Task: estimate the HISS+SOC result for CuNiZrSi2(100) (No. 119) (3.7 Å thick film).
Answer: density of states N(E) averaged over approximately EF ± 0.2 eV 0.266 states/eV per atom

Task: estimate the DFT-PBEsol result for CaLa2Ru (C2/m).
Answer: incompressibility 30 GPa

Task: estimate the vdW-DF-cx result for substitutional Sr on the Y site (SrY) in In6YCa (No. 123) (substituted fraction x = 1/4).
Answer: density of states N(E) averaged over approximately EF ± 0.4 eV 0.486 states/eV per atom

Task: estimate the DFT-PBEsol result for Ca6SbP5 (P31m).
Answer: photon energy at which the absorption coefficient reaches 10 μm⁻¹ 1.685 eV, reflectance (589 nm) 43.08 %, real refractive index (193 nm) 1.558 and k (193 nm) 1.736